Calculated properties

MgFe2O6 (space group P-31m) | r2SCAN meta-GGA | K0: 145 GPa